Simulation summary

Calculations on a silicon vacancy close to the Si(001)/HfO$_{2}$ interface (Si region, 1.7 Å from its upper (001) boundary with HfO$_{2}$ (interface no. 1), 4 Si in the site's first coordination shell) with DFT (r2SCAN) (remark: one site in one model; one charge is only metastable; includes a wider rearrangement of the stack; not converged with the cell's size; the same calculation in HSE06 missed its lab check) yield a transition level above valence band of Si (+2/+1) of -0.04 eV and a transition level above valence band of Si (+1/0) of 0.78 eV.

Calculations on polar orthorhombic (Pca21) HfO2 with Mg on 9.38% of the cation sites and compensating vacancies on 4.69% of the O sites (stress-free, one quasi-random Hf29Mg3O61 cell, single domain, axis 1 the long one and 3 along the polarization as counted from fluorite) with r2SCAN+rVV10 (remark: functionals disagree widely) yield a clamped-ion piezoelectric constant e33 of 0.49 C/m² and an internal-strain part of the piezoelectric constant e33 of -1.40 C/m².

Calculations on gaseous GaMe(NH3)⁺ (doublet, cation of: ammine(methyl)gallium) with ωB97X-D3(BJ) yield a Hirshfeld charge on the Ga atom of 0.59 e, a Hirshfeld charge on the methyl ligand of 0.02 e, a Hirshfeld charge on the ammine ligand of 0.39 e, a Hirshfeld spin population on the Ga atom of 0.69, a Hirshfeld spin population on the methyl ligand of 0.24 and a Hirshfeld spin population on the ammine ligand of 0.07.

With HSE06-D3(BJ)//r2SCAN+rVV10, we obtain for MoCl5 adsorbed on a full inhibitor layer of butyltrihydroxysilane (bound by Si(nBu)(OH)3 + OH* → SiC4H11O3* + H2O; 3.6 per nm²), less one molecule per cell, on amorphous Al$_{2}$O$_{3}$ surface bearing 7.2 OH groups per nm² (A = 1.11 nm² per cell) (remark: not checked against measurements; includes a rearrangement of the surface; one patch of a glass that a learned potential made; the reference layer relaxed to a lower form; the slab has a lower form) a molecular adsorption energy (negative if bound) of -1.39 eV.

With r2SCAN-D4//ωB97X-D3(BJ), we obtain for the homogeneous gas reaction MoOF$_{4}$ + CH$_{3}$ → MoOF$_{3}$ + CH$_{3}$F (abstraction route) (remark: the same calculation in ωB97M-V missed its lab check on transition metals' reaction enthalpies) a reaction enthalpy at 298 K of 26.1 kJ/mol.

Calculations on an O atom (neighbours Ga at 1.86 Å (which has 4 O), Zn at 2.02 Å (4 O), Zn at 2.04 Å (4 O), In at 2.20 Å (5 O)) in a-InGaZnO (In:Ga:Zn = 2:1:3) (sample 2, generated by quenching, no defect introduced) with LAK ΔSCF on r2SCAN geometries (remark: not checked against measurements; a learned potential made the glass) yield a core-level O 1s binding-energy shift (relative to its element's mean in the defect-free film) of 0.76 eV.

Calculations on the gas-phase reaction MoO2Br2 + SiH3OH → MoO2(OSiH3)Br + HBr (second reactant: a molecular model of a lone silanol, in its smallest model; surface modeled: silica) with ωB97M-V//ωB97X-D3(BJ) (remark: not checked against measurements) yield a reaction enthalpy at 298 K of 0.6 kJ/mol, a Gibbs energy of reaction at 100 °C and 1 bar of 3.7 kJ/mol, a Gibbs energy of reaction at 200 °C and 1 bar of 5.3 kJ/mol, a Gibbs energy of reaction at 300 °C and 1 bar of 7.0 kJ/mol and a Gibbs energy of reaction at 400 °C and 1 bar of 8.7 kJ/mol.

With TASK on r2SCAN geometries, we obtain for Ta-substituted beta-Ga$_{2}$O$_{3}$ (C2/m, Ga-site fraction 2.5%, dopant concentration 9.5×10²⁰ cm⁻³) (neutral dopants periodically arranged on sites with 6-fold oxygen coordination, undoped lattice constants from r2SCAN, SOC omitted) (remark: not checked against measurements) a Fermi level above the conduction band edge of 0.945 eV.

Calculations on an isolated Cu adatom at an Ag-alloyed close-packed step edge on Cu(100) (Ag in alternate edge sites) with transition-state theory on RPBE with r2SCAN+rVV10's prefactor (remark: the same calculation in r2SCAN+rVV10 missed its lab check on barriers; the adatom is metastable, as it's lower once it enters or rearranges the surface; the added element's arrangement is assumed; the prefactor is assumed, and may be tenfold off) yield a rate per path of descending the step by exchange (25 °C) of 3.4e+08 s⁻¹, a rate per path of descending the step by exchange (100 °C) of 2.2e+09 s⁻¹, a rate per path of descending the step by exchange (250 °C) of 1.9e+10 s⁻¹ and a rate per path of descending the step by exchange (400 °C) of 6e+10 s⁻¹.

With HISS, we obtain for substitutional sulfur on the oxygen site in monoclinic HfO$_{2}$ (P2$_{1}$/c, no. 14) (on O bonded to 3 Hf at 2.08 Å on average, magnetization 1 μB per cell at charge +3 and 0 μB per cell at charge +2) (remark: it has rearranged away from the named sites; one charge is never the lowest (negative U); such values missed their lab check) a relaxation energy (charge +3, from the geometry of charge +2) of 1.32 eV, a Huang Rhys factor (charge +3, from the geometry of charge +2) of 29, an effective phonon energy (charge +3, along the +3/+2 configuration coordinate) of 40 meV, a relaxation energy (charge +2, from the geometry of charge +3) of 1.72 eV, a Huang Rhys factor (charge +2, from the geometry of charge +3) of 52 and an effective phonon energy (charge +2, along the +3/+2 configuration coordinate) of 30 meV.

With r2SCAN+rVV10, we obtain for Rh_4/α-MoO$_{3}$(010) (clean surface) (energetically best mounded or standing shape) (remark: an atom lies within the surface) a shortest Rh-Rh distance within the cluster of 2.66 Å, a shortest distance to a surface O atom of 1.95 Å, a net Bader charge on the cluster of 2.36 e, a net Hirshfeld spin moment on the cluster of 1.7 μB and an adhesion energy against the free cluster frozen in this shape (positive if bound) of 9.95 eV.

Calculations on gaseous TeHPh⁺ (doublet, cation of: hydrido(phenyl)tellurium) with ωB97X-D3(BJ) yield a Hirshfeld charge on the Te atom of 0.59 e, a Hirshfeld charge on the lone H on the central Te of 0.06 e, a Hirshfeld charge on the phenyl ligand of 0.35 e, a Hirshfeld spin population on the Te atom of 0.68, a Hirshfeld spin population on the lone H on the central Te of 0.01 and a Hirshfeld spin population on the phenyl ligand of 0.31.

With ωB97X-D3(BJ), we obtain for the gas-phase ligand-exchange reaction WOCl$_{4}$ + BH$_{3}$ → WH(O)Cl$_{3}$ + BH$_{2}$Cl a W-Cl distance (reacting bond in the first reactant) of 2.28 Å, a W-Cl Mayer bond order (reacting bond in the first reactant) of 1.10, a Hirshfeld charge on the W in the first reactant of 0.69 e, a B-H distance (reacting bond in the second reactant) of 1.20 Å, a B-H Mayer bond order (reacting bond in the second reactant) of 0.98 and a Hirshfeld charge on the B in the second reactant of 0.18 e.

With r2SCAN ΔSCF on r2SCAN+rVV10 geometries, we obtain for an N atom (bonded to 2 C and Si) of intact adsorbed SiH(NMe2)3 on bare RuAl(110) (coverage 1.00 per nm²) (remark: not checked against measurements; at best metastable, as a reacted form is lower) an initial-state part of the N 1s shift (relative to N bonded to 2 C and Si in gaseous SiH(NMe2)3, after adding the adsorbate-free surface's work function) of 1.95 eV.

Calculations on one zinc atom on an unsupported 1T-PtSe$_{2}$ monolayer with two selenium vacancies, one on each side, at the closest possible distance (adatom binding site, substrate supercell of 46 atoms) with r2SCAN+rVV10 yield a highest filled level relative to the vacuum (on the atom's side) of -5.25 eV and a lowest empty level relative to the vacuum (on the atom's side) of -4.87 eV.

Calculations on the aqueous conversion of [In(C3H6NO3)(H2O)4]²⁺ (octahedral, singlet, ligand bound by 1 amine N and 1 carboxyl O, protonated at alcohol O) to [In(C3H6NO3)(H2O)5]²⁺ (capped octahedral, singlet, ligand bound by 1 amine N and 1 carboxyl O, protonated at alcohol O) (balanced by liquid water; ligand, in any protonation state: L-serinate) with ωB97M-V/SMD//B3LYP-D4 with no outer waters (remark: not checked against measurements) yield a standard Gibbs energy change at 25 °C of 23.7 kJ/mol.